DFT results

With PBEsol, we obtain for B2 IrAl a bulk elastic modulus of 248 GPa.